HSE06 gives orthorhombic LiP₄N₇ in Pmn2₁, no. 31 a computed smallest direct gap of 5.84 eV and a computed band-gap energy (incl. SOC) of 5.72 eV.